## HfTa2Ga (Cmcm)
r2SCAN results
imaginary dielectric function ε2 (interband only) at 0.5 eV: 86
imaginary dielectric function ε2 (interband only) at 0.75 eV: 53
imaginary dielectric function ε2 (interband only) at 1 eV: 30
imaginary dielectric function ε2 (interband only) at 1.25 eV: 23
imaginary dielectric function ε2 (interband only) at 1.5 eV: 27
imaginary dielectric function ε2 (interband only) at 2 eV: 18

## TaCo2Rh (P4/mmm, tetragonal)
r2SCAN results
imaginary dielectric function ε2 (interband only) at 3 eV: 29
imaginary dielectric function ε2 (interband only) at 5 eV: 11

## Y3Pt5 (Cmmm, orthorhombic)
r2SCAN results
imaginary dielectric function ε2 (interband only) at 3 eV: 11
imaginary dielectric function ε2 (interband only) at 5 eV: 8.7

## Mg3Cu4Ge4 (Immm, orthorhombic)
r2SCAN results
imaginary dielectric function ε2 (interband only) at 3 eV: 18
imaginary dielectric function ε2 (interband only) at 5 eV: 7.0

## YPdAgIn (F-43m, cubic)
r2SCAN results
imaginary dielectric function ε2 (interband only) at 3 eV: 8.3
imaginary dielectric function ε2 (interband only) at 5 eV: 8.2

## BaCa5Ag6 (Cmmm, orthorhombic)
r2SCAN results
imaginary dielectric function ε2 (interband only) at 0.5 eV: 59
imaginary dielectric function ε2 (interband only) at 0.75 eV: 16
imaginary dielectric function ε2 (interband only) at 1 eV: 6.5
imaginary dielectric function ε2 (interband only) at 1.25 eV: 5.3
imaginary dielectric function ε2 (interband only) at 1.5 eV: 6.5
imaginary dielectric function ε2 (interband only) at 2 eV: 9.5

## MgHf3In4 (Pmna)
r2SCAN results
imaginary dielectric function ε2 (interband only) at 0.5 eV: 61
imaginary dielectric function ε2 (interband only) at 0.75 eV: 49
imaginary dielectric function ε2 (interband only) at 1 eV: 43
imaginary dielectric function ε2 (interband only) at 1.25 eV: 35
imaginary dielectric function ε2 (interband only) at 1.5 eV: 29
imaginary dielectric function ε2 (interband only) at 2 eV: 24

## Mg4NiIrIn2 (P-6m2)
r2SCAN results
imaginary dielectric function ε2 (interband only) at 3 eV: 11
imaginary dielectric function ε2 (interband only) at 5 eV: 5.8